hybrid DFT (HSE06) predicts that a pair made of a Hf atom occupying a Ga lattice site and a Li atom occupying a Ga lattice site in beta-gallium oxide (in its lowest form at each charge) (remark: the supercell may bias an open shell's anisotropy; not checked against measurements) has a ΔE$_f$ (q = 0) at a hydrostatic volume change ΔV/V$_0$ = -1.5% of 179 meV, a ΔE$_f$ (q = 0) at a hydrostatic volume change ΔV/V$_0$ = +1.5% of -185 meV, a change in defect formation energy at -2% biaxial strain in the (001) plane for charge state 0 of 284 meV, a change in defect formation energy at +2% biaxial strain in the (001) plane for charge state 0 of -334 meV, a strain-induced shift in formation energy for charge state q = 0, uniaxial stress along [100], ε = -1% of 45 meV and a strain-induced shift in formation energy for charge state q = 0, uniaxial stress along [100], ε = +1% of -45 meV.

hybrid DFT (HSE06) gives a pair made of a B atom occupying a Si lattice site and a Mg atom occupying a Si lattice site in 4H-silicon carbide (in its lowest form at each charge) (remark: the spin is unsure; not checked against measurements) a ΔE$_f$ (q = 0) at a hydrostatic volume change ΔV/V$_0$ = -1.5% of 14 meV, a ΔE$_f$ (q = 0) at a hydrostatic volume change ΔV/V$_0$ = +1.5% of -20 meV, a change in defect formation energy at -2% biaxial strain in the (001) plane for charge state 0 of 4 meV, a change in defect formation energy at +2% biaxial strain in the (001) plane for charge state 0 of -105 meV, a change in defect formation energy at -1% strain under uniaxial stress along [100] for charge state 0, most favorable orientation of -17 meV and a change in defect formation energy at +1% strain under uniaxial stress along [100] for charge state 0, most favorable orientation of -34 meV.